Simulation summary

compound & space group & case & method & remark & result & experimental value \\
\hline
Si–Cl bond-breaking reaction in the aqueous acid hydrolysis of SiCl$_2$(OH)-Cl by H$_3$O⁺ & - & 3 further explicit waters, etchant at 1 mol/L, associative path & PBE0-D3(BJ)/SMD//B3LYP-D4 & this method missed its lab check; probably too high, as the hydronium must stay beside the bond & Gibbs energy barrier at 25 °C (largest rise from the reactants or any minimum reached first) 72.2 kJ/mol; log10 of the Eyring rate per bond in s⁻¹ (25 °C, 1 mol/L of etchant) 0.1 & - \\
the gas-phase dissociative ionization e⁻ + MoO2HCl → MoO2Cl + H⁺ + 2 e⁻ & - & - & ωB97M-V//ωB97X-D3(BJ) & not checked against measurements & thermochemical threshold energy at 0 K 16.37 eV & - \\
CH$_3$CH$_2$CHCH$_2$ on the (10$\bar{1}$5) surface of ruthenium & - & - & rev-vdW-DF2 & this method missed its lab check & adsorption energy (negative if bound) -2.00 eV; formation energy (against CH4(g) and H2(g)) 1.47 eV & - \\
methyl-terminated OSG (SiCOH) with Me/Si = 1.0 (Si$_{22}$C$_{22}$O$_{33}$H$_{66}$ cell) & - & reaction Si-O + HBr → Si-Br + H-O of one molecule with one Si-O bond, at one 1.63 Å bond picked as typical, with the attacked Si bonded to 3 O and 1 C, and the leaving O to 2 Si at an angle of 148° to the bond & transition-state theory on r2SCAN+rVV10 & not checked against measurements; the glass is a bond-switching model; rough, as the saddle's unstable mode wasn't resolved; no tunnelling or back reaction & log10 of the prefactor in s⁻¹ (including the zero-point term, 25 °C) 10.8; log10 of the rate constant in s⁻¹ (once the molecule is beside the bond, 400 °C) 0.7; log10 of the rate per bond in s⁻¹ (in equilibrium with the gas at 1 bar, 400 °C) -5.0; log10 of the prefactor in s⁻¹ (including the zero-point term, 400 °C) 11.6; log10 of the rate constant in s⁻¹ (once the molecule is beside the bond, 900 °C) 5.5; log10 of the rate per bond in s⁻¹ (in equilibrium with the gas at 1 bar, 900 °C) -0.6 & - \\
Ag substituting for Al at the Σ5 (210)[001] symmetric tilt grain boundary in L1_2-Al$_3$Sc & - & one solute atom per 1.12 nm² & PBEsol & not checked against measurements & Rice-Wang change in the work of separation per solute atom (negative if embrittling) (solute at its most stable site on either fracture surface) 0.45 eV & - \\
3C-SiC & F-43m & P on Si's site, in its lowest form at each charge & HSE06 & not checked against measurements & change in formation energy at a hydrostatic volume change of -1.5% (charge +1, Fermi level at the valence band top) -58 meV; change in formation energy at a hydrostatic volume change of +1.5% (charge +1, Fermi level at the valence band top) 57 meV; change in formation energy at -2% biaxial strain in the (001) plane (charge +1, Fermi level at the valence band top) -13 meV; change in formation energy at +2% biaxial strain in the (001) plane (charge +1, Fermi level at the valence band top) 253 meV; change in formation energy at -1% strain under uniaxial stress along [110] (charge +1, Fermi level at the valence band top) 43 meV; change in formation energy at +1% strain under uniaxial stress along [110] (charge +1, Fermi level at the valence band top) 67 meV & - \\
gaseous NbH2 & - & name: niobium dihydride & ωB97M-V//ωB97X-D3(BJ) & - & change in the anion's energy on relaxing from the neutral's geometry -0.06 eV & - \\
Ge-substituted rutile TiO$_2$ (6 Ge_Ti per 8-f.u. cell) & - & one quasi-random cell, stress-free, space group Imm2 & r2SCAN+rVV10 & not checked against measurements & effective coordination number of Ge 6; largest displacement of Ge from its ideal site 0.04 Å; largest displacement of O from its ideal site 0.06 Å & - \\
NiSi$_2$(3 1 1) & Fm$\bar{3}$m & outer planes as cut: Si/Ni/Si/Si at depths of 0.0/0.4/0.8/1.6 Å & r2SCAN+rVV10//rev-vdW-DF2 & not checked against measurements & work function 5.02 eV & NiSi2 (Fm-3m): work function 5.03 eV \\
cerium-doped Hf$_{0.5}$Zr$_{0.5}$O$_2$ in the polar Pca2_1 phase, Ce on 3.12% of cation sites & - & stress-free, one quasi-random Zr16Hf15CeO64 cell, uniform polarization reversal with oxygen crossing the cation planes, through Pbcm & LDA & the same calculation in r2SCAN+rVV10 missed its lab check; real films switch at far lower fields & intrinsic coercive field from the path's steepest slope (forward) 15.8 MV/cm; intrinsic coercive field from the path's steepest slope (backward) 15.7 MV/cm & - \\
TaC & Fm-3m & O trapped at a vacancy of C, O next to 6 Ta, including the vacancy's formation, O taken from H2O with release of H2, removed C referred to the pure element & RPBE on rescaled r2SCAN geometries & not checked against measurements & solution energy (without zero-point energy) 0.55 eV; solution energy (with zero-point energy from r2SCAN) 0.31 eV & - \\
aqueous cleavage of the Si-O bond of Si(CH3)3-OSi(OH)3 (a cluster model of a silylated oxide or low-k film) by H3PO4 with H3O⁺ & - & 3 further explicit waters, etchant at 1 mol/L, its parts already together, direct path with no adduct & ωB97M-V/SMD//B3LYP-D4 & this method missed its lab check & Gibbs energy of the reactant complex relative to the separated reactants (25 °C) 18.8 kJ/mol; Gibbs energy of the transition state relative to the separated reactants (Si-O forms, Si-O breaks and 2 H transfers, 25 °C) 92.3 kJ/mol; Gibbs energy of the product complex relative to the separated reactants (25 °C) 9.2 kJ/mol & - \\
ZnGaInO$_4$ & P2/m & interstitial F, with its cations ordered, in its lowest form at each charge & HSE06 & not checked against measurements & relaxation volume (charge 0) 10.6 Å³ & - \\
amorphous Si$_3$N$_4$ film surface with NH$_2$ and NH site densities of 4.3 and 4.3 nm⁻², respectively & - & reaction Ru(tmm)(CO)3 → Ru(tmm)(CO)2* + CO (Ru(tmm)(CO)3 = tricarbonyl(trimethylenemethane)ruthenium) at a full inhibitor layer of hexafluoroacetylacetone (enol) (bound by Hhfac + NH2* → C5HO2F6* + NH3; 1.7 per nm²), less one molecule per cell,, 1.16 nm² cell, gas at 10 Pa & transition-state theory on HSE06-D3(BJ)//r2SCAN+rVV10 & not checked against measurements; an unconfirmed saddle; its edge-sharing tetrahedra may be unusually reactive; one patch of a glass that a learned potential made; the slab has a lower form; with estimated vibrations & log10 of the net rate per site in s⁻¹, ignoring competing reactions (150 °C) -14.0; log10 of the net rate per site in s⁻¹, ignoring competing reactions (250 °C) -11.4; log10 of the net rate per site in s⁻¹, ignoring competing reactions (350 °C) -9.5 & - \\
gaseous RuCl2 & - & name: ruthenium dichloride & ωB97M-V//ωB97X-D3(BJ) & - & Ru 4d share of the orbital emptied by vertical ionization 100 %; root-mean-square radius of the orbital emptied by vertical ionization 1.0 Å & - \\
CuAl2 & I4/mcm & randomly placed interstitial C atoms, 2.9 per 100 lattice sites & PBEsol & - & density of states at the Fermi level 0.32 states/(eV atom) & - \\